DFT results

Calculations on EuAl$_{2}$S$_{4}$ (space group Cccm, no. 66) with r2SCAN meta-GGA yield a calculated direct band gap of 1.16 eV.